DFT-r2SCAN gives RbNaCdSnS4 [I-4] (remark: without LO-TO splitting) a top optical phonon of 354 cm⁻¹.
DFT-r2SCAN gives BaMg2PtSi [I4mm] an energy of formation of -0.6 eV per atom.